DFT results

N absorbed interstitially just under the (10-10) surface of Ru, 1.4 nitrogen atoms per nm², in the most stable of the sites lying up to 2.15 Å under the surface by rev-vdW-DF2 -> height of N above the clean surface's top atoms -0.65 Å, distance from N to the nearest Ru 1.85 Å, Bader charge of N -0.93 e
TS for inward diffusion of N at Rh(111), the most weakly bound atom of an adsorbed layer of 10.6 N atoms/nm² (6 per cell), with the others left on the surface, between its most stable site up to 2.15 Å deep and that 2.15 to 4.3 Å deep by rev-vdW-DF2 -> height of N above the clean surface's top atoms -2.00 Å, distance from N to the nearest Rh 1.78 Å, distance from N to the nearest other N of the layer 4.00 Å, Bader charge of N -0.69 e
N in place of one Al atom 4.3 Å below the Al/Rh-terminated RhAl(110) surface, N relaxes off the site by rev-vdW-DF2 -> height of N above the clean surface's top atoms -3.25 Å, displacement of N from the lattice site 1.54 Å, distance from N to the nearest Al 1.83 Å, distance from N to the nearest Rh 2.05 Å, Bader charge of N -1.22 e, largest displacement of a host atom 0.38 Å
substitutional N at a top-layer Al site of the Al-terminated θ-CuAl2(001) surface, N displaced from the lattice site after relaxation by rev-vdW-DF2 -> height of N above the clean surface's top atoms -1.43 Å, displacement of N from the lattice site 1.69 Å, distance from N to the nearest Al 1.88 Å, Bader charge of N -2.37 e, largest displacement of a host atom 0.72 Å